Computed values

InSe (P6_3/mmc) by DFT-PBEsol → volume 24.7 Å³ per atom
NbTa5IrPt (Pmm2), +2% biaxial strain in the (100) plane by PET-MAD-S 1.6 (machine-learned potential) → volume 17.4 Å³ per atom
K6ZnTe4 (P63mc) by PET-MAD-S 1.6 (machine-learned potential) → volume 38.8 Å³ per atom
Mg2HgSTe2 (P3m1) by DFT (r2SCAN) → volume 30.5 Å³ per atom
Ag2CuSn (Pmn2_1) by PBE+D3 → volume 17.7 Å³ per atom
CuPt-ordered InGaSb2 (R3m) by WC → volume 32.2 Å³ per atom
TiHfCN (P4/mmm), under uniaxial strain of +1.6% in the [001] direction by DFT-PBE → volume 11.3 Å³ per atom
SnSi3O8 (Fmm2) by DFT-PBE → volume 20.3 Å³ per atom